Compound, Space group, Theory, Mean atomic volume [A^3/atom]
TaO2F, "Pnma, no. 62", r2SCAN+rVV10, 12.5
NdCr2B6, "Immm, no. 71", PBE, 9.4
LaPtAu, C2/m, PBE, 23.2
Ba2SbAs, "P31m, no. 157", r2SCAN, 39.9